Computed values

InAlPAs (No. 156) (-1.2% biaxial strain parallel to (0001)) was studied in PET-MAD-S 1.6 (machine-learned potential), where its energy relative to the unstrained structure equals 3.351 meV atom⁻¹ and its mean biaxial stress (tension positive) equals -1.872 GPa.

hexagonal NbB$_2$ ([11-20] axis strained uniaxially by -1%) was studied in PET-MAD-S 1.6 (machine-learned potential), where its energy relative to the unstrained structure equals 1.135 meV atom⁻¹ and its uniaxial stress (tension positive) equals -3.855 GPa.

wurtzite AlN (P63mc) (+2% biaxial strain in the (0001) plane, other dimensions held) was studied in PET-OMat-S (machine-learned potential), where its energy relative to the unstrained structure equals 12.70 meV atom⁻¹ and its mean biaxial stress (tension positive) equals 9.175 GPa.

tetragonal BaO$_2$ (+1.2% biaxial strain parallel to (001)) was studied in DFT-PBEsol, where its energy relative to the unstrained structure equals 2.243 meV atom⁻¹ and its mean biaxial stress (tension positive) equals 2.104 GPa.

Within r²SCAN+rVV10, graphite (C) (P63/mmc) (+2.4% biaxial strain in the (0001) plane) is found to have an energy relative to the unstrained structure of 36.73 meV atom⁻¹ and a mean biaxial stress (tension positive) of 27.75 GPa.

InAl$_2$NAs$_2$ (No. 119) (+2% biaxial strain parallel to (001)) was studied in DFT-r2SCAN, where its energy relative to the unstrained structure equals 6.521 meV atom⁻¹ and its mean biaxial stress (tension positive) equals 2.768 GPa.

MgZnO$_2$ (No. 166) (-0.75% biaxial strain parallel to (11-20)) was studied in rigid-ion Morse (force field), where its energy relative to the unstrained structure equals 1.198 meV atom⁻¹ and its mean biaxial stress (tension positive) equals -2.788 GPa.

rock-salt PbTe (Fm-3m) (+2.25% biaxial strain in the (001) plane, other dimensions held) was studied in DFT-PBE, where its energy relative to the unstrained structure equals 10.96 meV atom⁻¹ and its mean biaxial stress (tension positive) equals 2.144 GPa.